Simulation summary

SrTi2Nb2O6 [P4/mmm, no. 123], neutral oxygen vacancy (4-fold site), 33-atom supercell, elemental reference states by PBEsol -> formation energy E_f 6.44 eV